Computed values

Cu3AgMo2Te8 [F222] by r2SCANh (remark: doubtful: it includes the strain energy of another functional's geometry) -> mixing energy relative to Cu2MoTe4 and Ag2MoTe4 in the P-42m structure 0.501 meV per atom